According to DFT-PBE, AsP (#160) (remark: doubtful: it includes the strain energy of another functional's geometry) has an E_form of 0.07 eV per atom.

At the PET-MAD-S 1.6 (machine-learned potential) level, the (100) face of matlockite (PbFCl) (#129) (slab thickness = 6.1 Å) shows a γ_surf of 0.42 J/m².